| compound | space group | case | functional | total mass-weighted distortion ΔQ (+1/0) [amu^½ Å] | ΔR_max between charge states +1 and 0 [Å] |
|---|---|---|---|---|---|
| beta-Si3N4 | P63/m | interstitial Au, net spin 0 μB at charge +1 and 1 μB at charge 0 | HSE06 | 1.40 | 0.18 |